Formula  Symmetry  Functional  Computed VBM–CBM gap [eV]
Ba2CO4  Pnma  DD-r2SCANH with spin-orbit coupling  7.5